| Crystal | Symmetry | Case | Theory | Surface energy [J/m2] |
|---|---|---|---|---|
| beta-SbO2 | C2/c | (100) surface, 8.7 Å film | LDA | 1.54 |